crystal; space group; case; theory; remark; result; experiment
BaO3Zn2; #71; (011) facet; r2SCAN; on (011), O next to Ba and Zn, H to O; dissociative chemisorption energy of H2O with neighbouring fragments, using the run's exchange-correlation functional -1.33 eV; -
CuGaTe4Zn2; #121; -; an optimally tuned hybrid (PBE-based); -; "tuned short-range Fock exchange fraction α 29.9 %; spread of the WF selected for tuning 7.00 Å²"; -
BiIr6O36Sc17; #1; -; r2SCANh; -; volume per atom 11.8 Å3/atom; -
Ag3GeTe4; #221; -; r2SCAN+rVV10; -; net magnetic moment μ 0.00 μB/atom; -
antiperovskite GeOSr3; #62; -; r2SCAN+rVV10; -; net magnetic moment μ 0.00 μB/atom; -
Mg4MnO5; #71; (010) facet; r2SCAN; -; surface energy γ 0.99 J m⁻²; -
C2N4Ti9; #165; neutral missing N atom, N-rich chemical potentials; r2SCAN; -; formation energy E_f 3.84 eV; -
tetragonal AIS; -; -; r2SCAN; -; "theoretical density 4.84 g cm⁻³; formation energy ΔEcp relative to the most competing phases -31 meV/atom; cohesive energy 3.37 eV atom⁻¹"; density 5 g/cm³ (chalcopyrite, X-ray)
θ-aluminium oxide; #12; (100) facet; PBEsol; -; surface energy γ 0.76 J m⁻²; Al2O3 (phase not stated): mean surface energy 0.905 J/m² (face)
CO2Ti6; #162; -; RPBE; -; DFT-RPBE adsorption energy E_ads of H -0.97 eV; -
CuGa3Pr2; #156; -; PBEsol; -; "theoretical density 7.20 g cm⁻³; formation energy ΔEcp relative to the most competing phases 22 meV/atom; D(EF) 0.46 per eV per atom"; -
CaIn2Se4; #166; -; the study of doping limits (r2SCAN+rVV10, against HSE06's band edges); -; "p-type pinning energy relative to the VBM 0.96 eV; depth of the n-type pinning level below the bottom of the conduction band -1.11 eV"; -
Fe17Mn12; #217; -; r2SCAN; -; "G 62 GPa; Young's modulus (Y) 157 GPa"; -
tricopper silicide (Cu3Si); #194; -; PBEsol; -; formation energy from the elements -0.11 eV atom⁻¹; Cu3Si (phase not stated): formation enthalpy -13.6 kJ/mol
N4ScTi3; #166; -; r2SCAN; -; "G 197 GPa; Young's modulus (Y) 476 GPa"; -
In5Si; #65; (041) facet; r2SCAN; -; surface energy γ 0.25 J m⁻²; -
TlAg15Ga16Se24S8; P1; (1-10) surface; r2SCAN; -; surface energy γ 0.39 J m⁻²; -
HfO5W; #15; -; r2SCAN; -; "depth of the hole polaron level 2.16 eV; stabilisation energy of the self-trapped hole relative to the delocalised hole 0.84 eV"; -
Mg16O17; #47; NM calculation; r2SCAN; -; "theoretical density 3.53 g cm⁻³; cohesive energy 5.09 eV atom⁻¹"; -
Mg15HgZn16S32; I-4m2; -; r2SCANh; -; net magnetic moment μ 0.00 μB/atom; -
AgAlTeSe; I212121; start: r²SCAN; G0W0@r2SCAN; -; "smallest vertical quasi-particle gap at the G₀W₀ level with an r²SCAN reference 2.35 eV; offset of the smallest direct gap above the band gap in G0W0 starting from r2SCAN 0.00 eV"; -
Au3CePt2; #44; (211) facet; r2SCAN; -; surface energy γ 1.29 J m⁻²; -
BiO6Sc3; #148; -; HSE06; -; "computed lowest direct bandgap 3.72 eV; computed SOC-corrected band gap 3.27 eV"; -
K16Na16TiO3(TeO3)15; P3; -; r2SCAN; -; net magnetic moment μ 0.00 μB/atom; -